Simulation summary

formula, system, method, remark, result
amorphous In-Zn-O with In:Zn = 2:1, "O atom (of a hydroxyl; neighbours In at 2.22 Å (which has 6 O), In at 2.25 Å (6 O), In at 2.37 Å (6 O); H at 0.983 Å; 0.98 Å from the defect) at interstitial H (charge +1; as a hydroxyl; nearest metals In at 2.7 Å, In at 2.8 Å, Zn at 2.8 Å, In at 2.9 Å and In at 3.1 Å), 1 eV broadening, energies calibrated against the measured ZnO peak", r²SCAN with a full core hole, such values missed their lab check; a learned potential made the glass, oxygen K-edge XAS onset (0.25 Mb cross-section threshold) 533.58 eV; O K-edge XAS centroid (528–548 eV) 539.17 eV; O K-edge XANES peak energy (peak 1 of 2) 535.5 eV; O K-edge absorption peak energy (2nd of 2 peaks) 538.5 eV
amorphous In-Ga-Zn oxide (In:Ga:Zn = 1:3:6), "O atom (neighbours Ga at 1.86 Å (which has 4 O), Ga at 1.88 Å (4 O), Zn at 1.90 Å (4 O)), defect-free, quenched sample 5, 1 eV broadening, energy scale calibrated to ZnO's measured peak", r²SCAN with a full core hole, such values missed their lab check; a learned potential made the glass, oxygen K-edge XAS onset (0.25 Mb cross-section threshold) 532.81 eV; O K-edge XAS centroid (528–548 eV) 538.67 eV; O K-edge XANES peak energy (peak 1 of 2) 535.1 eV; O K-edge absorption peak energy (2nd of 2 peaks) 546.7 eV
amorphous In-Ga-O with In:Ga = 1:5, "O atom (neighbours Ga at 1.80 Å (which has 4 O), Ga at 1.85 Å (5 O), Ga at 1.93 Å (5 O)), melt-quench model no. 1, without defects, 1 eV smearing, energy calibration from the experimental ZnO peak position", LAK with a full core hole on r²SCAN geometries, such values missed their lab check; a learned potential made the glass, oxygen K-edge XAS onset (0.25 Mb cross-section threshold) 533.07 eV; O K-edge XAS centroid (528–548 eV) 539.29 eV; O K-edge XANES peak energy (peak 1 of 3) 534.9 eV; O K-edge absorption peak energy (2nd of 3 peaks) 537.2 eV; O K-edge XANES peak position (peak 3 of 3) 538.4 eV
amorphous Ga-Zn oxide (Ga:Zn = 1:2), "O atom (of a hydroxyl; neighbours Ga at 1.88 Å (which has 4 O), Zn at 1.98 Å (4 O); H at 1.037 Å; 1.04 Å from the defect) at interstitial H (charge +1; as a hydroxyl; nearest metals Ga at 2.3 Å, Zn at 2.4 Å, Ga at 2.4 Å, Ga at 2.6 Å and Zn at 2.7 Å), 1 eV broadening, energy scale calibrated to ZnO's measured peak", r²SCAN with a full core hole, such values missed their lab check; a learned potential made the glass, oxygen K-edge XAS onset (0.25 Mb cross-section threshold) 533.64 eV; O K-edge XAS centroid (528–548 eV) 539.65 eV; O K-edge XANES peak energy (peak 1 of 3) 535.9 eV; O K-edge absorption peak energy (2nd of 3 peaks) 539.8 eV; O K-edge XANES peak position (peak 3 of 3) 545.4 eV
low-density amorphous InGaZnO4 (5.53 g/cm³), "O atom (of a hydroxyl; neighbours In at 2.15 Å (which has 6 O), In at 2.19 Å (6 O), In at 2.48 Å (6 O); H at 0.964 Å; 0.96 Å from the defect) at interstitial H (charge +1; as a hydroxyl; nearest metals In at 2.6 Å, Zn at 2.7 Å, In at 2.8 Å, Ga at 3.0 Å and In at 3.1 Å), 1 eV broadening, energies calibrated against the measured ZnO peak", LAK with a full core hole on r²SCAN geometries, such values missed their lab check; a learned potential made the glass, oxygen K-edge XAS onset (0.25 Mb cross-section threshold) 532.60 eV; O K-edge XAS centroid (528–548 eV) 539.35 eV; O K-edge XANES peak energy (peak 1 of 2) 535.0 eV; O K-edge absorption peak energy (2nd of 2 peaks) 541.5 eV
amorphous In-Ga oxide (In:Ga = 3:1), "O atom (neighbours In at 2.10 Å (which has 4 O), In at 2.17 Å (4 O), In at 2.18 Å (6 O), In at 2.25 Å (7 O); 2.7 Å from the defect) at an O vacancy (charge 0; the missing O was bonded to 4 In; nearest metals In at 1.7 Å, In at 2.2 Å, In at 2.4 Å, In at 2.8 Å and In at 3.3 Å), 1 eV broadening, energy scale calibrated to ZnO's measured peak", LAK with a full core hole on r²SCAN geometries, such values missed their lab check; a learned potential made the glass; it may ionize in a larger cell, oxygen K-edge XAS onset (0.25 Mb cross-section threshold) 531.11 eV; O K-edge XAS centroid (528–548 eV) 538.36 eV; O K-edge XANES peak energy (peak 1 of 3) 533.6 eV; O K-edge absorption peak energy (2nd of 3 peaks) 538.1 eV; O K-edge XANES peak position (peak 3 of 3) 542.1 eV
amorphous Ga-Zn oxide (Ga:Zn = 5:1), "O atom (neighbours Ga at 1.84 Å (which has 4 O), Ga at 1.93 Å (5 O), Zn at 1.97 Å (4 O)), defect-free, quenched sample 4, 1 eV broadening, energy scale calibrated to ZnO's measured peak", r²SCAN with a full core hole, such values missed their lab check; a learned potential made the glass, oxygen K-edge XAS onset (0.25 Mb cross-section threshold) 532.56 eV; O K-edge XAS centroid (528–548 eV) 538.67 eV; O K-edge XANES peak energy (peak 1 of 5) 534.1 eV; O K-edge absorption peak energy (2nd of 5 peaks) 535.8 eV; O K-edge XANES peak position (peak 3 of 5) 538.4 eV; O K-edge XAS peak position (4th of 5 peaks) 541.4 eV
a-In–Ga–Zn–O with cation ratio In:Ga:Zn = 2:3:1, "O atom (neighbours Ga at 1.91 Å (which has 5 O), Ga at 1.92 Å (6 O), Ga at 1.96 Å (6 O)), melt-quench model no. 4, without defects, 1 eV smearing, energy calibration from the experimental ZnO peak position", r²SCAN with half a core hole, such values missed their lab check; a learned potential made the glass, oxygen K-edge XAS onset (0.25 Mb cross-section threshold) 533.08 eV; O K-edge XAS centroid (528–548 eV) 539.48 eV; O K-edge XANES peak energy (peak 1 of 3) 534.6 eV; O K-edge absorption peak energy (2nd of 3 peaks) 538.9 eV; O K-edge XANES peak position (peak 3 of 3) 541.8 eV
amorphous Ga-Zn-O with Ga:Zn = 1:5, "O atom (neighbours Ga at 1.87 Å (which has 4 O), Zn at 1.96 Å (4 O), Zn at 2.02 Å (3 O), Zn at 2.26 Å (4 O); 2.62 Å from the defect) at an O vacancy (charge 0; the missing O was bonded to 1 Ga and 2 Zn; nearest metals Ga at 1.5 Å, Zn at 1.5 Å, Zn at 1.8 Å, Ga at 3.1 Å and Zn at 3.2 Å), 1 eV broadening, energies calibrated against the measured ZnO peak", r²SCAN with half a core hole, such values missed their lab check; a learned potential made the glass, oxygen K-edge XAS onset (0.25 Mb cross-section threshold) 532.22 eV; O K-edge XAS centroid (528–548 eV) 538.99 eV; O K-edge XANES peak energy (peak 1 of 3) 534.2 eV; O K-edge absorption peak energy (2nd of 3 peaks) 538.0 eV; O K-edge XANES peak position (peak 3 of 3) 541.8 eV
a-In–Ga–Zn–O with cation ratio In:Ga:Zn = 1:3:2, "O atom (neighbours Ga at 1.81 Å (which has 4 O), Ga at 1.82 Å (4 O)), melt-quench model no. 5, without defects, 1 eV smearing, energy calibration from the experimental ZnO peak position", LAK with a full core hole on r²SCAN geometries, such values missed their lab check; a learned potential made the glass, oxygen K-edge XAS onset (0.25 Mb cross-section threshold) 531.62 eV; O K-edge XAS centroid (528–548 eV) 538.22 eV; O K-edge XANES peak energy (peak 1 of 3) 535.7 eV; O K-edge absorption peak energy (2nd of 3 peaks) 542.4 eV; O K-edge XANES peak position (peak 3 of 3) 545.3 eV
a-In–Ga–Zn–O with cation ratio In:Ga:Zn = 1:4:1, "O atom (neighbours Ga at 1.81 Å (which has 4 O), Zn at 2.03 Å (4 O), In at 2.12 Å (6 O)), melt-quench model no. 6, without defects, 1 eV smearing, energy calibration from the experimental ZnO peak position", r²SCAN with a full core hole, such values missed their lab check; a learned potential made the glass, oxygen K-edge XAS onset (0.25 Mb cross-section threshold) 531.90 eV; O K-edge XAS centroid (528–548 eV) 538.43 eV; O K-edge XANES peak energy (peak 1 of 2) 533.5 eV; O K-edge absorption peak energy (2nd of 2 peaks) 538.0 eV
amorphous In-Ga oxide (In:Ga = 1:2), "O atom (neighbours Ga at 1.87 Å (which has 4 O), Ga at 1.88 Å (4 O), Ga at 1.91 Å (4 O)), defect-free, quenched sample 5, 1 eV broadening, energy scale calibrated to ZnO's measured peak", r²SCAN with half a core hole, such values missed their lab check; a learned potential made the glass, oxygen K-edge XAS onset (0.25 Mb cross-section threshold) 533.32 eV; O K-edge XAS centroid (528–548 eV) 539.14 eV; O K-edge XANES peak energy (peak 1 of 3) 535.4 eV; O K-edge absorption peak energy (2nd of 3 peaks) 537.8 eV; O K-edge XANES peak position (peak 3 of 3) 539.0 eV